According to DFT (r2SCAN), Al3Zr6BC7 [R3m, no. 160] has a heat of formation of -0.74 eV per atom.